We ran PBEsol on Nb₂BSb (P6₃/mmc) and found that its volume is 16 Å³/atom.
We ran PBEsol on beryllium magnesium telluride (BeMg₃Te₄) (P4̄3m) and found that its volume is 30 Å³/atom.